First-principles data

According to r2SCAN, WC-type tantalum nitride (+6.75% shear strain between [1-100] and [11-20]) has an average distance from each atom to its closest neighbor of 2.194 Å, a minimum distance from Ta to its nearest neighbors of 2.194 Å and a longest Ta–neighbour distance in the first coordination sphere of 2.260 Å.

At the r2SCAN level, B2 CoGa in Pm-3m (+3.6% uniaxial strain along [001], other dimensions held) shows an average distance from each atom to its closest neighbor of 2.493 Å, a minimum distance from Co to its nearest neighbors of 2.493 Å and a longest Co–neighbour distance in the first coordination sphere of 2.493 Å.

At the r2SCAN level, monoclinic ZrNaPO$_5$ in C2/c, no. 15 (+3.6% biaxial strain in the (001) plane, other dimensions held) shows an average distance from each atom to its closest neighbor of 1.754 Å, a minimum distance from P to its nearest neighbors of 1.548 Å and a longest P–neighbour distance in the first coordination sphere of 1.553 Å.

According to r2SCAN, monoclinic Sn$_6$S$_5$ in C2/m, no. 12 (+1.6% uniaxial strain along [001], other dimensions held) has an average distance from each atom to its closest neighbor of 2.664 Å, a minimum distance from S to its nearest neighbors of 2.635 Å and a longest S–neighbour distance in the first coordination sphere of 3.381 Å.

At the PBEsol level, rhombohedral Sn$_2$Mn$_3$Se$_2$ in R-3m, no. 166 (on the lattice of Mn3Sn2S2) shows an average distance from each atom to its closest neighbor of 2.405 Å and a ⟨d⟩ from the Se site to its 3 NNs of 2.288 Å.

At the r2SCAN level, trigonal GaIn$_6$Sr$_2$ in P-3m1, no. 164 (on the lattice of Sr2In6Sn) shows an average distance from each atom to its closest neighbor of 3.086 Å and a ⟨d⟩ from the Ga site to its 6 NNs of 2.945 Å.

At the r2SCAN level, rhombohedral CuGePS in R3m, no. 160 (+3% shear strain between [0001] and [1-100]) shows an average distance from each atom to its closest neighbor of 2.215 Å, a minimum distance from S to its nearest neighbors of 2.210 Å and a longest S–neighbour distance in the first coordination sphere of 2.293 Å.

According to HSE06, cubic potassium thioarsenate in I-43m, no. 217 (on the lattice of Rb3AsS4) has an average distance from each atom to its closest neighbor of 2.600 Å and a ⟨d⟩ from the K site to its 4 NNs of 3.290 Å.